1. bare alpha-Al₂O₃(0001), reaction Al* + SiBr4(g) → [1 Si in Al's place, with 1 Br adsorbed]* + AlBr3(g) at a top Al atom (originally bonded to 3 O), 1.37 nm² cell: RPBE//r²SCAN+rVV10 (remark: not checked against measurements) ΔE_rxn of the conversion -1.74 eV
2. bare β-Ga2O3(010), reaction Ga* + BCl3(g) → [1 B in Ga's place]* + GaCl3(g) at a top Ga atom (originally bonded to 3 O), 1.37 nm² cell: ωB97M-V//r²SCAN+rVV10 (remark: not checked against measurements; the surface is metastable, as it has a lower form) ΔE_rxn of the conversion -2.46 eV
3. clean In₂O₃(111) slab with the bixbyite structure, reaction In* + BCl3(g) → [1 B in In's place]* + InCl3(g) at a top In atom (originally bonded to 5 O), 1.78 nm² cell: r²SCAN+rVV10 (remark: not checked against measurements) ΔE_rxn of the conversion 0.10 eV
4. bare wz-ZnO(101̄0), reaction Zn* + TaF5(g) → [1 Ta in Zn's place, with 3 F adsorbed]* + ZnF2(g) at a top Zn atom (originally bonded to 3 O), 1.34 nm² cell: ωB97M-V//r²SCAN+rVV10 (remark: not checked against measurements) ΔE_rxn of the conversion -0.69 eV